DFT results

With HSE, we obtain for YBi3O6 in R-3 a HSE06 frequency of the strongest IR mode of 282 cm⁻¹, an integrated molar absorption coefficient of the strongest IR line at the HSE06 level of 2312 km/mol per formula unit, a volume-normalized sum of all IR mode intensities calculated with HSE06 of 53.69 km/mol per Å³, a HSE06-calculated ratio of the strongest infrared line's strength to the summed strength of all lines of 25 % and a frequency of the highest optical mode at Γ calculated with the HSE06 hybrid functional, neglecting LO–TO splitting of 639 cm⁻¹.

Calculations on TbBiSe3 (terbium bismuth selenide) in Pnma, orthorhombic with r2SCAN+rVV10 yield a B_0 of 45 GPa.

Calculations on the Sr-Ag-In compound SrAg2In3 in C2/m, monoclinic with r²SCAN yield a mean atomic volume of 25.1 Å^3/atom.

With r²SCAN, we obtain for the (101) surface of ScIrGe (scandium iridium germanide) in Pnma, orthorhombic (remark: on (101), with the saddle 0.14 eV below the gas) a dissociative adsorption barrier of gas-phase H2 (r2SCAN) of 0 eV.

Calculations on Pt3Ge (platinum germanide) in I4/mcm, tetragonal with r²SCAN yield a mean atomic volume of 15.3 Å^3/atom.

Calculations on GdPt2Sn in P63/mmc with r²SCAN (remark: the magnetic order is undecided) yield a largest atomic magnetic moment of 7.06 μ_B, a magnetization of 1.02 T, a spin polarization ratio at the Fermi energy (absolute value) of 5 % and an energy of the lowest non-ferromagnetic order relative to the ferromagnetic state of 1 meV per magnetic atom.

Calculations on bilayer calcium ruthenate in Cmc2_1, orthorhombic with r²SCAN yield a computed band gap of 0.00 eV.

Calculations on K3SbSe3 in P2_13, cubic with r2SCAN+rVV10 yield a total magnetic moment per atom of 0.00 μB per atom.

Calculations on Mg16InSn15O48 (magnesium indium tin oxide) in R3, rhombohedral with r2SCANh yield a computed band gap of 0.00 eV.

Calculations on TlAgTiTe3 (thallium silver titanium telluride) in P2_1/m, monoclinic with r2SCAN+rVV10 yield a surface energy of the most stable facet and termination of 0.30 J/m^2.

With r²SCAN, we obtain for Li2Ni2N (lithium nickel nitride) in P4/mmm, tetragonal a degree of elongation of the equilibrium particle shape of 1, a flatness of the Wulff construction of 1.15, a Wulff area ratio A_{hkl}/A_total for the dominant form of 39 %, a ⟨γ⟩_Wulff of 1.13 J/m^2, a ΔE_f (5 nm particle) of -0.172 eV per atom and an A({001})/A_total from the Wulff construction of 28.3 %.

Calculations on the (101) surface of AgZn2InTe4 in I-42m with r²SCAN yield a γ_surf of 0.36 J/m^2.

Calculations on the (210) surface of La3CuN3 (lanthanum copper nitride) in P4/mmm, tetragonal with r²SCAN yield a γ_surf of 1.00 J/m^2.

With r2SCAN+rVV10, we obtain for the La-Ru compound La4Ru in I4_1/amd, tetragonal a volumetric mass density of 6.47 g/cm³, a signed distance to the hull of all other phases (positive above) of -31 meV atom⁻¹, an energy of cohesion of 4.94 eV per atom and a DOS(E_F) of 1.06 per eV per atom.

With r2SCAN+rVV10, we obtain for Ag2HgGeSeS3 in P1 a formation energy per atom of -0.27 eV per atom.

Calculations on beta-elemental tin in I4_1/amd, tetragonal with r²SCAN yield a volumetric mass density of 7.15 g/cm³, an energy of cohesion of 3.13 eV per atom and a DOS(E_F) of 0.437 per eV per atom. In experiments on it, the density is 7.29 g/cm³ (β (white, body-centred tetragonal)) and the cohesive energy is 3.13 eV per atom.